Calculated properties

HSE06 + SOC run on Ba2InAsS5 (space group Cmc21, #36), holes finished: Seebeck coefficient at 900 K (doping 1e+18 per cm³) = 690 μV/K, Seebeck coefficient at 900 K (doping 1e+19 per cm³) = 492 μV/K, Seebeck coefficient at 900 K (doping 1e+20 per cm³) = 293 μV/K, Seebeck coefficient at 900 K (doping 1e+21 per cm³) = 101 μV/K
r2SCAN + SOC run on ZrGeO4 (space group I41/a), electrons finished: Seebeck coefficient at 900 K (doping 1e+18 per cm³) = -779 μV/K, Seebeck coefficient at 900 K (doping 1e+19 per cm³) = -580 μV/K, Seebeck coefficient at 900 K (doping 1e+20 per cm³) = -382 μV/K, Seebeck coefficient at 900 K (doping 1e+21 per cm³) = -186 μV/K
HSE06 + SOC run on La2TeO6 (space group P212121), holes (remark: The holes are so heavy that they may hop rather than move in bands, which the calculation assumes) finished: Seebeck coefficient at 900 K (doping 1e+18 per cm³) = 831 μV/K, Seebeck coefficient at 900 K (doping 1e+19 per cm³) = 632 μV/K, Seebeck coefficient at 900 K (doping 1e+20 per cm³) = 434 μV/K, Seebeck coefficient at 900 K (doping 1e+21 per cm³) = 235 μV/K
HSE06 + SOC run on ordered Ba0.5Sr0.5HfO3 (space group I-42m, #121), electron carriers finished: Seebeck coefficient at 900 K (doping 1e+18 per cm³) = -660 μV/K, Seebeck coefficient at 900 K (doping 1e+19 per cm³) = -462 μV/K, Seebeck coefficient at 900 K (doping 1e+20 per cm³) = -272 μV/K, Seebeck coefficient at 900 K (doping 1e+21 per cm³) = -121 μV/K
HSE06 + SOC run on KSb2(PO4)(SO4)2 (space group P-1), electrons finished: Seebeck coefficient at 900 K (doping 1e+18 per cm³) = -724 μV/K, Seebeck coefficient at 900 K (doping 1e+19 per cm³) = -526 μV/K, Seebeck coefficient at 900 K (doping 1e+20 per cm³) = -328 μV/K, Seebeck coefficient at 900 K (doping 1e+21 per cm³) = -134 μV/K
r2SCAN + SOC run on WMo3Se8 (space group P-6m2), holes (remark: The undoped crystal's own electrons and holes change the coefficient by 10 μV/K or more up to 10¹⁸ per cm³ at 900 K, and the second set's often at heavier doping and lower temperature too. Those values hang on the gap, and on giving electrons and holes the same relaxation time. r2SCAN usually makes a gap too narrow) finished: Seebeck coefficient at 900 K (doping 1e+18 per cm³) = 375 μV/K, Seebeck coefficient at 900 K (doping 1e+19 per cm³) = 442 μV/K, Seebeck coefficient at 900 K (doping 1e+20 per cm³) = 253 μV/K, Seebeck coefficient at 900 K (doping 1e+21 per cm³) = 108 μV/K
HSE06 + SOC run on K2AlF5 (space group P4/mmm, #123), electron carriers finished: Seebeck coefficient at 900 K (doping 1e+18 per cm³) = -580 μV/K, Seebeck coefficient at 900 K (doping 1e+19 per cm³) = -382 μV/K, Seebeck coefficient at 900 K (doping 1e+20 per cm³) = -194 μV/K
r2SCAN + SOC run on C18H24CdN10O6 (space group P-1, #2), holes (remark: The holes are so heavy that they may hop rather than move in bands, which the calculation assumes) finished: Seebeck coefficient at 900 K (doping 1e+18 per cm³) = 763 μV/K, Seebeck coefficient at 900 K (doping 1e+19 per cm³) = 565 μV/K, Seebeck coefficient at 900 K (doping 1e+20 per cm³) = 366 μV/K, Seebeck coefficient at 900 K (doping 1e+21 per cm³) = 170 μV/K
r2SCAN + SOC run on hexagonal RbZnF3 (space group P63/mmc), holes (remark: The holes are so heavy that they may hop rather than move in bands, which the calculation assumes) finished: Seebeck coefficient at 900 K (doping 1e+18 per cm³) = 855 μV/K, Seebeck coefficient at 900 K (doping 1e+19 per cm³) = 656 μV/K, Seebeck coefficient at 900 K (doping 1e+20 per cm³) = 458 μV/K, Seebeck coefficient at 900 K (doping 1e+21 per cm³) = 256 μV/K
r2SCAN + SOC run on monoclinic AgSCN, holes finished: Seebeck coefficient at 900 K (doping 1e+18 per cm³) = 712 μV/K, Seebeck coefficient at 900 K (doping 1e+19 per cm³) = 514 μV/K, Seebeck coefficient at 900 K (doping 1e+20 per cm³) = 318 μV/K, Seebeck coefficient at 900 K (doping 1e+21 per cm³) = 135 μV/K
HSE06 + SOC run on AgZn2F5 (space group Cmcm), electrons finished: Seebeck coefficient at 900 K (doping 1e+18 per cm³) = -541 μV/K, Seebeck coefficient at 900 K (doping 1e+19 per cm³) = -344 μV/K, Seebeck coefficient at 900 K (doping 1e+20 per cm³) = -162 μV/K
HSE06 + SOC run on Cu2MgSnTe4 (space group I-4, #82), electron carriers finished: Seebeck coefficient at 900 K (doping 1e+18 per cm³) = -176 μV/K, Seebeck coefficient at 900 K (doping 1e+19 per cm³) = -339 μV/K, Seebeck coefficient at 900 K (doping 1e+20 per cm³) = -191 μV/K, Seebeck coefficient at 900 K (doping 1e+21 per cm³) = -84 μV/K